{"formula": "Hf3ZrRu2", "sg": "P4/mmm, #123", "xc": "r2SCAN", "real part of the dielectric function at 633 nm": 0.67, "optical dielectric constant (imaginary part, 633 nm)": 25}
{"formula": "tetragonal BaNi2As2", "sg": "I4/mmm", "xc": "r2SCAN", "real part of the dielectric function at 633 nm": 0.62, "optical dielectric constant (imaginary part, 633 nm)": 8.6}